Calculated properties

Within LDA on r²SCAN+rVV10 geometries, a shorted capacitor of polar (Pca21) Hf0.5Zr0.5O2 (001) on Ti-ended TiN(111) and under Ir(111) (8 cation planes thick, ordered alloy, rock-salt TiN and fcc Ir strained to fit the film, abrupt single-domain model, polarization counted from cubic fluorite, polarized away from the top interface) (remark: the same calculation in HSE06 missed its lab check; the top electrode is strained by up to 6.9%; the film became distorted at an interface) is found to have an n-type Schottky barrier with polarisation pointing away from the interface of 1.75 eV, an electron barrier Φe at the interface with positive bound polarization charge of 0.35 eV, a hole injection barrier at the electrode from which the polarization points away of 2.19 eV and a hole SBH at the interface on the head side of the polarization vector of 3.58 eV. a 6-atom Zn cluster on Cu(111) (lowest form found, unreacted with the surface) was studied in PBEsol (remark: the same calculation in r2SCAN+rVV10 missed its lab check; a larger cell may hold a lower, longer shape), where its cluster binding energy per atom vs. separated adatoms on the surface (positive = bound) equals 0.17 eV, its dissociation energy for loss of one atom as an isolated adatom equals 0.37 eV, its per-atom energy with the bulk metal as zero equals 0.00 eV, its cohesive energy per atom of the adsorbed cluster, including its bonding to the surface, vs. free atoms (positive = bound) equals 1.58 eV, its energy cost of dividing into two surface-bound clusters with 4 and 2 atoms equals 0.69 eV and its energy cost of dividing into two surface-bound clusters with 3 and 3 atoms equals 0.43 eV.